First-principles data

We ran WC on MnFeCoPd in P4mm and found that its density of states within about 0.2 eV of the Fermi level is 1.250 states/eV per atom, its mean Fermi velocity is 1.972 10⁵ m/s, its spin polarisation near the Fermi level is 23.55 % and its largest spin moment on one atom is 2.666 μB.